Calculated properties

At the DFT-r2SCAN level, tetragonal Sc2MgPt2 (P4/mbm) shows a density of states at the Fermi energy of 0.78 per eV per atom. At the DFT-r2SCAN level, tetragonal LaPd9Bi2 (P4/mmm) shows a density of states at the Fermi energy of 0.40 per eV per atom. According to DFT-r2SCAN, orthorhombic La2PdSn6 (Amm2) has a density of states at the Fermi energy of 0.28 per eV per atom. At the r2SCAN+rVV10 level, orthorhombic TaNiS5 (Cmcm) shows a density of states at the Fermi energy of 0.21 per eV per atom. At the DFT-r2SCAN level, hexagonal LiCaGa4 (P-6m2) shows a density of states at the Fermi energy of 0.37 per eV per atom. At the DFT-r2SCAN level, Mn2Pd7Au2 (Imm2) shows a density of states at the Fermi energy of 0.33 per eV per atom. At the DFT-r2SCAN level, monoclinic AuRhSe4 (C2/m) shows a density of states at the Fermi energy of 0.10 per eV per atom. According to DFT-r2SCAN, LaRhIrSi2 (I-4m2) has a density of states at the Fermi energy of 0.37 per eV per atom. According to DFT-r2SCAN, rhombohedral AgPd6Se8 (R-3) has a density of states at the Fermi energy of 0.51 per eV per atom. At the DFT-r2SCAN level, tetragonal Ir2MoSi (P4/mmm) shows a density of states at the Fermi energy of 0.24 per eV per atom. According to DFT-r2SCAN, cubic MnPtCuGa (F-43m) has a density of states at the Fermi energy of 0.32 per eV per atom. At the r2SCAN+rVV10 level, monoclinic Ti5S8 (Pm) shows a density of states at the Fermi energy of 0.46 per eV per atom. At the DFT-r2SCAN level, tetragonal MgPd5Se (P4/mmm) shows a density of states at the Fermi energy of 0.35 per eV per atom. At the DFT-r2SCAN level, tetragonal Ca2IrGe2 (P4/mbm) shows a density of states at the Fermi energy of 0.31 per eV per atom. At the DFT-r2SCAN level, tetragonal BaAu2Al2 (I4/mmm) shows a density of states at the Fermi energy of 0.53 per eV per atom. At the DFT-r2SCAN level, monoclinic Sr2Pt6GaGe (C2/m) shows a density of states at the Fermi energy of 0.29 per eV per atom. According to r2SCAN+rVV10, LaY3Se4 (Pm-3m) has a density of states at the Fermi energy of 0.54 per eV per atom. According to DFT-r2SCAN, LaRhPdSn2 (P21/m) has a density of states at the Fermi energy of 0.56 per eV per atom. At the DFT-r2SCAN level, rhombohedral YScPTe (R3m) shows a density of states at the Fermi energy of 0.52 per eV per atom. At the DFT-r2SCAN level, orthorhombic La3Ir3Ga2 (Cmcm) shows a density of states at the Fermi energy of 0.49 per eV per atom. At the r2SCAN+rVV10 level, orthorhombic Rb2BaTlAs2 (Pmc21) shows a density of states at the Fermi energy of 0.27 per eV per atom. According to DFT-r2SCAN, tetragonal La2Pd4AgSi3 (P-4m2) has a density of states at the Fermi energy of 0.52 per eV per atom. At the DFT-r2SCAN level, tetragonal Mg3HfPt12 (P4/mmm) shows a density of states at the Fermi energy of 0.76 per eV per atom. According to DFT-r2SCAN, tetragonal BaRhIrGa2 (P4/nmm) has a density of states at the Fermi energy of 0.42 per eV per atom. At the DFT-r2SCAN level, orthorhombic Ba4In3Ga (Pmm2) shows a density of states at the Fermi energy of 0.31 per eV per atom. According to DFT-r2SCAN, orthorhombic Sr3Pd (Pnma) has a density of states at the Fermi energy of 0.57 per eV per atom. At the DFT-r2SCAN level, tetragonal CaY2Pd9 (P4/mmm) shows a density of states at the Fermi energy of 0.53 per eV per atom. At the DFT-r2SCAN level, SrPd2Bi (Pna21) shows a density of states at the Fermi energy of 0.27 per eV per atom. At the DFT-r2SCAN level, ScNb2Co9 (R-3m) shows a density of states at the Fermi energy of 1.02 per eV per atom. At the r2SCAN+rVV10 level, In5Bi3 (I4/mcm) shows a density of states at the Fermi energy of 0.49 per eV per atom. At the DFT-r2SCAN level, Sc2CoPt (Fm-3m) shows a density of states at the Fermi energy of 0.31 per eV per atom. At the DFT-r2SCAN level, tetragonal LaYCu2As4 (P4mm) shows a density of states at the Fermi energy of 0.21 per eV per atom.